Formula & Space group & System & Method & Remark & Result & experiment \\
\hline
MgGa2HfO6 & R3, no. 146 & [11-20] axis strained by +2.4%, remaining dimensions unchanged & r2SCAN & without LO-TO splitting & highest Γ-point phonon frequency 671 cm-1 & - \\
KNO2 & C2 & - & r2SCAN & without LO-TO splitting & highest Γ-point phonon frequency 1361 cm-1 & - \\
GaAlB3N5 & R3m & +1.5% biaxial strain in the (0001) plane, other dimensions held & HSE06 & - & computed minimum direct band gap 4.959 eV; strain energy E_s 7.264 meV/atom; average in-plane stress (σ_xx + σ_yy)/2 (tensile > 0) 9.647 GPa & - \\
Mg2Zn2S3Te & P3m1, no. 156 & - & PET-OMAD-S (machine-learned potential) & - & lowest zone-centre optic mode frequency (negative when imaginary) 44.73 cm-1; average κ_L at 300 K 4.765 W/(m·K); phonon thermal conductivity κ_ph in the plane normal to c at 300 K 5.567 W/(m·K); κ_L along the c axis at 300 K 3.163 W/(m·K); κ_l,avg (300 K, no isotope scattering) 4.907 W/(m·K) & - \\
Rb3AlH6 & Fm-3m & - & WC & doubtful & direction-averaged hole mass m_h (harmonic mean) 1.723 m_0 & - \\
ZrRhPtIn & I-4m2 & - & PBEsol & - & out-of-plane (c-axis) ρλ product 32.96 10⁻¹⁶ Ω m²; Poisson's ratio from the Hill-averaged bulk and shear moduli 0.349; longitudinal wave velocity of the polycrystalline aggregate 4.674 km s⁻¹; polycrystalline transverse sound velocity 2.253 km s⁻¹; Debye temperature from elastic wave velocities 293.6 K & - \\
Be2Zn2S3Se & Pm, no. 6 & - & PBEsol & - & direction-averaged hole mass m_h (harmonic mean) 0.483 m_0; Voigt–Reuss–Hill shear modulus 42.89 GPa; E_Hill 109.5 GPa; Poisson's ratio from the Hill-averaged bulk and shear moduli 0.276; longitudinal wave velocity of the polycrystalline aggregate 5.969 km s⁻¹ & - \\
YCoC & P42/mmc & - & r2SCAN & - & electronic DOS in a window of about ±0.4 eV centered on the Fermi energy 0.465 states/eV per atom; spin polarization near the Fermi level -24.12 %; maximum spin magnetic moment on a single atom 1.168 Bohr magnetons & - \\
orthorhombic Ba2SiO4 & Pnma, no. 62 & - & HSE06 & - & formation energy -3.09 eV/atom & formation enthalpy -2287.8 kJ/mol, or -3.3874 eV/atom (298 K) \\
TiPdGe & F-43m, no. 216 & - & PET-OMat-S (machine-learned potential) & - & lowest zone-centre optic mode frequency (negative when imaginary) 202.7 cm-1 & - \\
CO2 & C2, no. 5 & - & r2SCAN & - & lowest zone-centre optic mode frequency (negative when imaginary) 150.6 cm-1; mean high-frequency relative permittivity 2.690; directionally averaged long-wavelength refractive index 1.640 & CO2 (solid, Pa-3): refractive index 1.41 (at 589 nm) \\
ZrNbVN3 & Cm, no. 8 & - & LDA & doubtful: it includes the strain energy of another functional's geometry & formation energy -1.51 eV/atom & - \\